We ran DFT-HSE06 on Ge on Si's site next to Mg on Si's site in α-quartz SiO2 [P3221] (in its lowest form at each charge) (remark: its two charges lie on unlike sites or axes; not checked against measurements) and found that its transition level above valence band (0/-1) is 2.32 eV.